HSE06@PBE run on monoclinic Cd3S2Se (Cm), -1.5% biaxial strain parallel to (100) finished: calculated band gap = 1.8 eV
DFT (r2SCAN) run on monoclinic Mo4SSeTe6 (Pm), +1.5% strain along the [010] axis, no transverse cell relaxation finished: m_h* (harmonic average over directions) = 1.565 m₀
DFT (LDA) run on zinc-blende ZnS (F-43m), +1.6% biaxial strain in the (001) plane finished: calculated band gap = 2.0 eV [measured: unstrained ZnS (sphalerite, F-43m): band gap 3.6 eV]
PBE+D3(BJ) run on trigonal ZrVS4 (P-3m1), +0.5% biaxial strain parallel to (0001) finished: volume per atom = 19 Å³ per atom
PET-OMAD-S (machine-learned potential) run on monoclinic In2GaAlN4 (Cm), under uniaxial strain of +0.75% in the [100] direction finished: strain-induced change in total energy = 0.444 meV/atom, tension-positive uniaxial stress = 1.457 GPa
DFT (LDA) run on PbSn (F222) finished: E_form = 0.1 eV per atom
SCAN run on Mo3Ru3Al5 (Cm) (remark: doubtful: it includes the strain energy of another functional's geometry) finished: E_form = -0.3 eV per atom
GW (G0W0 from PBE) run on Pb2ZrTiS6 (Amm2) finished: calculated minimum direct band gap = 1.782 eV
DFT (PBE) run on tetragonal SmPtSi3 (I4mm), -1.5% biaxial strain parallel to (001) finished: a = 4.240 Å, unit-cell parameter c = 9.864 Å, ρ = 8.047 g/cm3, average nearest-neighbor distance ⟨d_NN⟩ = 2.551 Å, minimum first-shell distance around Sm = 3.130 Å, distance from samarium to the furthest atom in its first coordination sphere = 3.444 Å
DFT (PBE) run on AlTaSe2Te2, sheet, -3% uniaxial strain along a shortest lattice vector finished: calculated band gap = 0.0 eV
rev-vdW-DF2 run on Pb3SiC2 (P3m1) finished: ρ = 8.997 g/cm3, average nearest-neighbor distance ⟨d_NN⟩ = 2.264 Å, a = 3.373 Å, unit-cell parameter c = 12.62 Å, Pb-site bond distance averaged over the first neighbor shell = 2.365 Å
PBE+rVV10L run on rhombohedral PbSi4CGe4 (R3m), at 2 gigapascals finished: DOS within ~0.2 eV of E_F = 0.239 states/eV per atom